First-principles data

Within PBE+U, Ca4Mn3O10 [I4/mmm] is found to have a V/N of 11.3 Å³ per atom.
WNbS4 [P-6m2] (under biaxial strain of -1% in the (0001) plane) was studied in GFN1-xTB (tight binding), where its V/N equals 16.5 Å³ per atom.